Q: What does r2SCAN give for Y<sub>3</sub>Cu<sub>2</sub> [P4/mbm]?
A: The reflectance (λ = 450 nm) is 42 %, the reflectance (λ = 550 nm) is 50 %, the reflectance (λ = 633 nm) is 63 % and the reflectance (λ = 650 nm) is 63 %.

Q: What does r2SCAN give for MgPd<sub>5</sub>P<sub>2</sub> [Immm]?
A: The reflectance (λ = 450 nm) is 38 %, the reflectance (λ = 550 nm) is 55 %, the reflectance (λ = 633 nm) is 56 % and the reflectance (λ = 650 nm) is 56 %.

Task: estimate the r2SCAN result for Y<sub>3</sub>Cu<sub>4</sub>Si<sub>2</sub> [P-62m].
Answer: reflectance (λ = 450 nm) 49 %, reflectance (λ = 550 nm) 46 %, reflectance (λ = 633 nm) 45 % and reflectance (λ = 650 nm) 46 %

Task: estimate the r2SCAN result for Mg<sub>4</sub>In [I4/m].
Answer: reflectance (λ = 450 nm) 88 %, reflectance (λ = 550 nm) 88 %, reflectance (λ = 633 nm) 88 % and reflectance (λ = 650 nm) 88 %

Task: estimate the r2SCAN result for Ca<sub>3</sub>Mg<sub>2</sub>In<sub>9</sub> [Immm].
Answer: reflectance (λ = 450 nm) 70 %, reflectance (λ = 550 nm) 67 %, reflectance (λ = 633 nm) 64 % and reflectance (λ = 650 nm) 63 %

Q: What does r2SCAN give for Fe<sub>3</sub>Co<sub>3</sub>Si<sub>2</sub> [Pmmm]?
A: The reflectance (λ = 450 nm) is 51 %, the reflectance (λ = 550 nm) is 54 %, the reflectance (λ = 633 nm) is 55 % and the reflectance (λ = 650 nm) is 55 %.

Q: What does r2SCAN give for Sc<sub>3</sub>Pd<sub>5</sub>Zn [P6<sub>3</sub>/mcm]?
A: The reflectance (λ = 450 nm) is 42 %, the reflectance (λ = 550 nm) is 43 %, the reflectance (λ = 633 nm) is 45 % and the reflectance (λ = 650 nm) is 48 %.

Task: estimate the r2SCAN result for Ti<sub>4</sub>AuSnN<sub>2</sub> [P-6m2].
Answer: reflectance (λ = 450 nm) 54 %, reflectance (λ = 550 nm) 57 %, reflectance (λ = 633 nm) 54 % and reflectance (λ = 650 nm) 53 %

Task: estimate the r2SCAN result for MgCuAu₂ [P4/mmm].
Answer: reflectance (λ = 450 nm) 64 %, reflectance (λ = 550 nm) 62 %, reflectance (λ = 633 nm) 75 % and reflectance (λ = 650 nm) 78 %

Q: What does r2SCAN+rVV10 give for La<sub>6</sub>SbSe<sub>2</sub>S<sub>3</sub> [C2/m]?
A: The reflectance (λ = 450 nm) is 24 %, the reflectance (λ = 550 nm) is 19 %, the reflectance (λ = 633 nm) is 18 % and the reflectance (λ = 650 nm) is 22 %.

Task: estimate the r2SCAN result for LiZnGe [P-6m2].
Answer: reflectance (λ = 450 nm) 53 %, reflectance (λ = 550 nm) 50 %, reflectance (λ = 633 nm) 48 % and reflectance (λ = 650 nm) 47 %

Task: estimate the r2SCAN result for Sc<sub>3</sub>Ru<sub>2</sub>Si<sub>3</sub> [Cmcm].
Answer: reflectance (λ = 450 nm) 46 %, reflectance (λ = 550 nm) 44 %, reflectance (λ = 633 nm) 44 % and reflectance (λ = 650 nm) 44 %

Task: estimate the r2SCAN result for La2Rh3Pt [R-3m].
Answer: reflectance (λ = 450 nm) 52 %, reflectance (λ = 550 nm) 58 %, reflectance (λ = 633 nm) 65 % and reflectance (λ = 650 nm) 66 %

Task: estimate the r2SCAN result for Sc<sub>2</sub>CuZn [Fm-3m].
Answer: reflectance (λ = 450 nm) 41 %, reflectance (λ = 550 nm) 39 %, reflectance (λ = 633 nm) 43 % and reflectance (λ = 650 nm) 43 %

Q: What does r2SCAN give for TiMnIr<sub>2</sub> [Fm-3m]?
A: The reflectance (λ = 450 nm) is 56 %, the reflectance (λ = 550 nm) is 59 %, the reflectance (λ = 633 nm) is 58 % and the reflectance (λ = 650 nm) is 56 %.

Task: estimate the r2SCAN result for ErMo<sub>6</sub>Se<sub>8</sub> [R-3].
Answer: reflectance (λ = 450 nm) 43 %, reflectance (λ = 550 nm) 45 %, reflectance (λ = 633 nm) 45 % and reflectance (λ = 650 nm) 44 %

Q: What does r2SCAN give for Y<sub>2</sub>Pd<sub>2</sub>B<sub>2</sub>CN [P4mm]?
A: The reflectance (λ = 450 nm) is 36 %, the reflectance (λ = 550 nm) is 33 %, the reflectance (λ = 633 nm) is 33 % and the reflectance (λ = 650 nm) is 33 %.

Q: What does r2SCAN+rVV10 give for Y<sub>2</sub>InAs [Cmcm]?
A: The reflectance (λ = 450 nm) is 38 %, the reflectance (λ = 550 nm) is 36 %, the reflectance (λ = 633 nm) is 42 % and the reflectance (λ = 650 nm) is 42 %.

Q: What does r2SCAN give for Cu<sub>5</sub>Au<sub>5</sub>Zn<sub>2</sub> [C2/m]?
A: The reflectance (λ = 450 nm) is 49 %, the reflectance (λ = 550 nm) is 68 %, the reflectance (λ = 633 nm) is 81 % and the reflectance (λ = 650 nm) is 83 %.

Q: What does r2SCAN+rVV10 give for Ba<sub>2</sub>Pd<sub>3</sub>AuBi<sub>4</sub> [P-4m2]?
A: The reflectance (λ = 450 nm) is 40 %, the reflectance (λ = 550 nm) is 43 %, the reflectance (λ = 633 nm) is 48 % and the reflectance (λ = 650 nm) is 49 %.

Task: estimate the r2SCAN result for SrAu<sub>5</sub>Ga [I-4m2].
Answer: reflectance (λ = 450 nm) 55 %, reflectance (λ = 550 nm) 69 %, reflectance (λ = 633 nm) 65 % and reflectance (λ = 650 nm) 64 %

Task: estimate the r2SCAN result for WMo<sub>2</sub> [P-3m1].
Answer: reflectance (λ = 450 nm) 59 %, reflectance (λ = 550 nm) 58 %, reflectance (λ = 633 nm) 58 % and reflectance (λ = 650 nm) 58 %

Q: What does r2SCAN+rVV10 give for ZrSnBi [P4/nmm]?
A: The reflectance (λ = 450 nm) is 52 %, the reflectance (λ = 550 nm) is 50 %, the reflectance (λ = 633 nm) is 50 % and the reflectance (λ = 650 nm) is 49 %.

Q: What does r2SCAN give for Ru<sub>2</sub>HfSi [P4/mmm]?
A: The reflectance (λ = 450 nm) is 45 %, the reflectance (λ = 550 nm) is 45 %, the reflectance (λ = 633 nm) is 45 % and the reflectance (λ = 650 nm) is 46 %.

Q: What does r2SCAN+rVV10 give for YbZn<sub>2</sub>Sb<sub>2</sub> [P-3m1]?
A: The reflectance (λ = 450 nm) is 47 %, the reflectance (λ = 550 nm) is 43 %, the reflectance (λ = 633 nm) is 39 % and the reflectance (λ = 650 nm) is 39 %.

Task: estimate the r2SCAN result for Mg<sub>2</sub>HfRh<sub>4</sub>Ga [P4/mmm].
Answer: reflectance (λ = 450 nm) 50 %, reflectance (λ = 550 nm) 51 %, reflectance (λ = 633 nm) 53 % and reflectance (λ = 650 nm) 53 %

Task: estimate the r2SCAN result for Tb<sub>5</sub>S<sub>7</sub> [C2/m].
Answer: reflectance (λ = 450 nm) 20 %, reflectance (λ = 550 nm) 15 %, reflectance (λ = 633 nm) 14 % and reflectance (λ = 650 nm) 14 %

Task: estimate the r2SCAN result for Ca4Ag2ZnIn [R-3m].
Answer: reflectance (λ = 450 nm) 46 %, reflectance (λ = 550 nm) 30 %, reflectance (λ = 633 nm) 63 % and reflectance (λ = 650 nm) 68 %

Q: What does r2SCAN give for Mg<sub>3</sub>In<sub>6</sub>Ga<sub>2</sub> [I4/mmm]?
A: The reflectance (λ = 450 nm) is 77 %, the reflectance (λ = 550 nm) is 77 %, the reflectance (λ = 633 nm) is 73 % and the reflectance (λ = 650 nm) is 73 %.

Task: estimate the r2SCAN result for Sb3O7 [Imma].
Answer: reflectance (λ = 450 nm) 18 %, reflectance (λ = 550 nm) 12 %, reflectance (λ = 633 nm) 10 % and reflectance (λ = 650 nm) 10 %

Q: What does r2SCAN give for Ta<sub>4</sub>CoNi [P4/mcc]?
A: The reflectance (λ = 450 nm) is 54 %, the reflectance (λ = 550 nm) is 57 %, the reflectance (λ = 633 nm) is 59 % and the reflectance (λ = 650 nm) is 60 %.

Task: estimate the r2SCAN result for V2W3Mo3 [Immm].
Answer: reflectance (λ = 450 nm) 55 %, reflectance (λ = 550 nm) 56 %, reflectance (λ = 633 nm) 60 % and reflectance (λ = 650 nm) 61 %